{"formula": "near-interface W_Ga with added F in a-SiO2/a-InGaZnO4 (model 2)", "case": "distance from interface 1 into the amorphous InGaZnO4: 6.8 Å", "xc": "DFT (r2SCAN)", "remark": "one site in one model; includes a wider rearrangement of the stack; a lower state of another sort isn't counted; not checked against measurements", "E_b (positive if bound) vs. interstitial F 7.0 Å into amorphous InGaZnO4, E_F at the valence band maximum of amorphous InGaZnO4 [eV]": 0.66}